{"formula": "a 4-atom Ir cluster on monolayer MoS2", "case": "lowest form found, unreacted with the surface", "xc": "DFT-PBEsol", "remark": "the same calculation in r2SCAN+rVV10 missed its lab check; rests on an intact structure that is metastable against reacting with the surface", "detachment energy of one atom to an isolated adatom [eV]": 2.18, "energy cost of dividing into two surface-bound clusters with 2 and 2 atoms [eV]": 2.40}
{"formula": "(2×2)-O/Ru(0001) (0.25 ML, hcp hollow)", "case": "Si atom (bonded to N and 3 C) of intact adsorbed SiMe3(NMe2), adsorption density 0.99 nm⁻²", "xc": "RPBE ΔSCF on r²SCAN+rVV10 geometries", "remark": "its lab check passed, but had no case like this; the hole is probably overscreened in this small cell", "silicon 2p3/2 electron binding energy below the Fermi level after calibration against a single experimental peak [eV]": 100.68}
{"formula": "amorphous InGaZnO4 with 6.9 OH per nm²", "case": "surface Ga atom (bonded to 5 O; 4.4 Å below the adsorbate-free surface's top heavy atom) beside reacted SiH2I2 (split into SiH2 (on O), I (on Zn) and I (on In)), coverage 0.86 per nm²", "xc": "HSE06 ΔSCF on r²SCAN+rVV10 geometries", "remark": "its lab check passed, but had no case like this; one small patch, and a learned potential made the glass; the surface is metastable, as it has a lower form; its calibration, in a metal, may not carry over; other products may be lower", "Ga 2p3/2 core-electron binding energy (CEBE) from the adsorbate-free substrate's vacuum level on a scale anchored to one measured line [eV]": 1122.11}
{"formula": "gaseous VCl3(NHMe)", "case": "name: trichloro(methylamido)vanadium", "xc": "B2GP-PLYP-D3(BJ)//ωB97X-D3(BJ)", "remark": "not checked against measurements; spin-contaminated; an electronic state is unsure", "VDE of the anion [eV]": 4.06}